Calculated properties

- Si substituting for Ru at the coincidence interface of RuAl(110) with Si-terminated 3C-SiC(111), substituting on the most open Ru site, one solute atom per 1.64 nm², matched at 13:20 surface cells, rotated by 16.1°, SiC strained by 0.8% and -1.3%: r2SCAN (remark: not checked against measurements; an idealized interface, with no sites tried inside the SiC; the host has moments that may be an artifact) solute binding energy relative to a substitutional site in bulk RuAl, negative if bound 0.51 eV
- single Co adatom on Si(100)-(2×1), with one OH and one H on each dimer, and every OH on the same side of the row, including any reaction with the surface: HSE06+D3(BJ)//r2SCAN+rVV10 (remark: the same calculation in r2SCAN+rVV10 missed its lab check; an atom lies within the surface; it reacts with the surface, and a lower structure may well be missing) energy released on adsorbing a free atom from vacuum (positive if exothermic) 2.28 eV